Simulation summary

- GeO4Sn2Zn, 2D sheet: revPBE (remark: doubtful) E_vac − E_CBM 2.21 eV
- CaO6SrTi2 in P4/mmm, No. 123: LDA calculated minimum direct band gap 2.046 eV
- Cr2WHfN4 in P3m1: r2SCAN (remark: doubtful) density of states within about 0.4 eV of the Fermi energy 0.517 states/eV per atom
- BiSbSe3 in Cm: PBE+D3(BJ) shortest Se–neighbor distance in the first coordination shell 2.657 Å, longest Se–neighbour distance in the first coordination sphere 3.133 Å
- ferroelectric CsH2O4P, -0.8% equibiaxial strain in (001): PBE+D3(BJ) total energy per atom referenced to zero strain 0.364 meV/atom, direction-averaged in-plane stress σ_ip (positive for tension) -0.495 GPa
- ordered WS0.5Se1.5 in C2/m, No. 12, shear strain of +4.5% between the [010] and [100] directions: SCAN (remark: doubtful) average electron effective mass 0.51 m₀
- Ge2PdPt3Si2 in Pm, No. 6: r2SCAN shortest Pd–neighbor distance in the first coordination shell 2.482 Å, longest Pd–neighbour distance in the first coordination sphere 2.956 Å
- ordered Si0.5Sn0.5 in Imm2, No. 44: SevenNet-0 (machine-learned potential) bulk modulus B_0 54 GPa